compound & space group & case & method & V/N [Å^3/atom] \\
\hline
tetragonal germanous oxide & P4/nmm, no. 129 & - & LDA & 13.2 \\
hexagonal Hf$_{2}$GaP & P6$_{3}$/mmc, no. 194 & - & r2SCAN-L & 19.0 \\
MgSn5 & P-62m & +2.25% uniaxial strain along [0001] & optB88-vdW & 29.2 \\
ScTlTe3 & Cmc21 & - & r2SCAN+D3(BJ) & 33.3 \\
cubic Cs$_{2}$NaIrCl$_{6}$ & Fm$\bar{3}$m, no. 225 & under uniaxial strain of +0.8% in the [110] direction & vdW-DF3-opt2 & 26.8 \\
monoclinic FrBrCl & C2/m, no. 12 & - & PET-MAD-S 1.6+D3(BJ) (machine-learned potential) & 39.5 \\
cubic Si$_{4}$GeC$_{3}$ & P$\bar{4}$3m, no. 215 & +0.8% equibiaxial strain in (001) & r2SCAN & 12.8 \\
orthorhombic MgPt$_{2}$Ni & Cmmm, no. 65 & - & HSE06 & 14.4 \\
SrGa3Si & I4mm & - & PBEsol+D3(BJ) & 19.5 \\
K2CrO2 & P-3m1 & - & PBEsol & 18.7 \\
Zr3TiSe2Te6 & P2/m & - & r2SCAN+D3(BJ) & 28.9 \\
rhombohedral ordered In$_{0.5}$Al$_{0.5}$N & R$\bar{3}$m, no. 166 & - & PET-MAD-S 1.6+D3(BJ) (machine-learned potential) & 10.3 \\